Calculations on the reaction H* + H* → H2(g) (recombinative desorption; both atoms leave one Ge atom) with both atoms from the first of two neighbouring top atoms that aren't dimerised (GeH-H and GeH-H) on H/Ge(001)-(2×1) (A = 2.56 nm² per surface cell) with HSE06-D3(BJ)//r2SCAN+rVV10 (remark: r2SCAN+rVV10 missed its lab check on barriers) yield a barrier height of 1.73 eV and a reverse barrier from the adsorbed products of 0.74 eV. Calculations on the reaction 2 P (top layer) → P2(g) + a dimer vacancy (desorption of a group V dimer) at the two atoms of one dimer (bare P and bare P) on clean Si(001)-2×1, strained by −3.0% in its plane, with its top layer of P (2.22 nm² cell) with RPBE//r2SCAN+rVV10 (remark: not checked against measurements; for the first to leave a perfect terrace; no saddle was found) yield a barrier height of 5.34 eV.